Calculated properties

formula; space group; system; method; remark; result
C2O5F2; P41212; -; a fit to the RPA's screening (on r2SCAN's bands); -; inverse range of the screening 1.43 Å⁻¹
Nb6Ti9CsN18; P-31m; -; r2SCAN; -; volume 12.4 Å³/atom
Ti5Ba2HO9; P4/mmm; -; r2SCAN; -; "density 5.56 g/cm³; cohesive energy 6.26 eV/atom; states at Fermi level 0.181 per eV per atom"
Ag2Tb5Sb(100); Pna21; -; r2SCAN+rVV10; -; surface energy 1.26 J/m2
In15Ag48P; P-6m2; -; r2SCAN; -; "density 9.85 g/cm³; energy above competing phases 24 meV/atom; cohesive energy 2.80 eV/atom; states at Fermi level 0.29 per eV per atom"
KScC2O6; R-3c; -; HSE06; -; calculated least direct gap 5.81 eV
GaCa3; Pnma; N interstitial; r2SCAN; in a cell of 16 atoms; "binding energy of one added N atom 2.57 eV; volume that one added N atom takes up -12.7 Å³"
FeSiAsP; Pnma; -; r2SCAN; -; "shear modulus 120 GPa; Young's modulus 281 GPa"
AlCaCsTe3; Cmcm; -; r2SCAN+rVV10; -; net magnetic moment 0.00 μB/atom
WMoO6; P-1; (100) surface; r2SCAN; perhaps lowered by a distortion; surface energy 0.51 J/m2
Ta6Nb3Tl3N4; P63/mcm; (0001) surface; PBEsol; -; work function 4.01 eV
InGeAsO6; P42nm; -; G0W0 from r2SCAN; -; calculated band gap by G0W0 2.93 eV